| Compound | System | Functional | Remark | Quadrupole coupling C_Q of ¹⁷O [MHz] | Field-gradient asymmetry η |
|---|---|---|---|---|---|
| amorphous InGaZnO₄ | O atom (bonded to 3 In and 1 Zn; 3.43 Å from the defect) at an O vacancy holding two H (charge +2; as one H on metal and a hydroxyl; the missing O was bonded to 1 In and 2 Ga; nearest metals Ga at 1.9 Å, Ga at 2.1 Å, In at 2.3 Å, Zn at 2.9 Å and Zn at 3.1 Å) | r²SCAN | such values missed their lab check; a learned potential made the glass; includes a lasting rearrangement of the glass | -2.68 | 0.48 |